Computed values

Task: estimate the transition-state theory on r2SCAN+rVV10 result for the reaction [C4H9S]* + WOCl4 → Cl* + [C4H9S]WOCl3 at a full inhibitor layer of butanethiol (bound by BuSH → C4H9S* + ½ H2; 5.6 per nm²) on clean (100)-oriented TiN surface (1.78 nm² surface unit cell, gas-phase pressure of 10 Pa) (remark: not checked against measurements; from a constrained structure, not a true saddle; the adsorbed precursor is ionized, so this holds only at about one per cell; the reference layer relaxed to a lower form; the top may be a constrained point on the way into the layer; with estimated vibrations).
Answer: Arrhenius activation energy E_a with the adsorbed state as initial state, T = 400 °C 1.92 eV, log10 of the frequency factor for reaction of the adsorbed molecule in s⁻¹ at 400 °C 12.2 and log10 of the rate constant from the adsorbed state in s⁻¹ at 400 °C -2.2

Q: What does transition-state theory on optB88-vdW//r2SCAN+rVV10 give for the reaction O-H* + MoCl5 → O-MoCl4* + HCl at a full inhibitor layer of benzoic acid (bound by PhCOOH + OH* → C7H5O2* + H2O; 3.4 per nm²), less one molecule per cell, on amorphous SiO2 with 4.1 OH per nm² (1.45 nm² cell, gas at 10 Pa) (remark: not checked against measurements; one patch of a glass that a learned potential made; the slab has a lower form; with estimated vibrations)?
A: The Arrhenius activation energy E_a with the adsorbed state as initial state, T = 400 °C is 1.77 eV, the log10 of the rate constant from the adsorbed state in s⁻¹ at 400 °C is 0.0, the log10(k_rev/s⁻¹) at 400 °C is 8.2 and the log10 of the probability of reaction per gas-surface collision at 400 °C is -7.5.

Q: What does transition-state theory on optB88-vdW//r2SCAN+rVV10 give for the reaction C4H11O3Si* + H2O → Si(nBu)(OH)3 + OH* at a full inhibitor layer of butyltrihydroxysilane (bound by Si(nBu)(OH)3 + OH* → SiC4H11O3* + H2O; 4.2 per nm²) on amorphous HfO2 with 6.7 OH per nm² (1.19 nm² cell, gas at 10 Pa) (remark: r2SCAN+rVV10 missed its lab check on layers' densities and losses; a higher saddle may lie on the way; a lower path may exist; one patch of a glass that a learned potential made; the reference surface relaxed to a lower form)?
A: The Arrhenius activation energy E_a with the adsorbed state as initial state, T = 250 °C is 0.95 eV, the log10 of the rate constant from the adsorbed state in s⁻¹ at 250 °C is 3.2, the log10(k_rev/s⁻¹) at 250 °C is 9.3 and the log10 of the probability of reaction per gas-surface collision at 250 °C is -7.7.

Task: estimate the transition-state theory on optB88-vdW//r2SCAN+rVV10 result for the reaction CCTBA → C12H9Co2O6* + H* (by C-H scission; CCTBA = dicobalt hexacarbonyl tert-butylacetylene) at a full inhibitor layer of (dimethylamino)trimethylsilane (bound by SiMe3(NMe2) → SiC5H14N* + ½ H2; 1.9 per nm²), less one molecule per cell, on Ru(0001) (clean surface) (1.57 nm² surface unit cell, gas-phase pressure of 10 Pa) (remark: not checked against measurements; an unconfirmed saddle; with estimated vibrations).
Answer: Arrhenius activation energy E_a with the adsorbed state as initial state, T = 250 °C 0.17 eV, log10 of the rate constant from the adsorbed state in s⁻¹ at 250 °C 11.5, log10(k_rev/s⁻¹) at 250 °C 6.7 and log10 of the probability of reaction per gas-surface collision at 250 °C 0.0

Q: What does transition-state theory on optB88-vdW//r2SCAN+rVV10 give for the reaction HfCl4 → HfCl3* + Cl* at a full inhibitor layer of 1,2-ethanedithiol (bound by ethanedithiol → C2H5S2* + ½ H2; 3.4 per nm²), less one molecule per cell, on W(110) (clean surface) (1.48 nm² surface unit cell, gas-phase pressure of 10 Pa) (remark: not checked against measurements; an unconfirmed saddle; with estimated vibrations)?
A: The Arrhenius activation energy E_a with the adsorbed state as initial state, T = 250 °C is 0.38 eV, the log10 of the rate constant from the adsorbed state in s⁻¹ at 250 °C is 9.5, the log10(k_rev/s⁻¹) at 250 °C is 12.7 and the log10 of the forward rate per site in s⁻¹ at 250 °C, ignoring the reverse reaction is 4.1.